DFT results

hydroxylated cubic bixbyite In2O3(111) (3.4 bridging OH/nm²), N atom (in C8H24N4Ta; bonded to 2 C and Ta, and to In of the surface) of the adsorbed product of the step O-H* + Ta(NMe2)5 → O-Ta(NMe2)4* + HNMe2, coverage 0.56 × 10¹⁴ cm⁻² / r2SCAN+rVV10 (remark: the product may have lower forms) / minimum bond distance r_min(N–C) 1.46 Å / length of the longest nitrogen–carbon bond 1.47 Å / nitrogen–tantalum bond length 2.30 Å / bond length between adsorbate N and surface In 2.36 Å / perpendicular height above the outermost heavy atom of the adsorbate-free substrate 0.8 Å
dried amorphous SiO2, with strained, exposed Si and 1.4 free OH per nm², N atom (bonded to 2 C and Sn, and to Si of the surface; one of 2 alike) of intact adsorbed Sn(NMe2)4, coverage 0.69 per nm² / r2SCAN+rVV10 (remark: one small patch, and a learned potential made the glass; the surface is metastable, as it has a lower form) / minimum bond distance r_min(N–C) 1.48 Å / length of the longest nitrogen–carbon bond 1.49 Å / nitrogen–tin bond length 2.34 Å / bond length between adsorbate N and surface Si 1.90 Å / perpendicular height above the outermost heavy atom of the adsorbate-free substrate 0.8 Å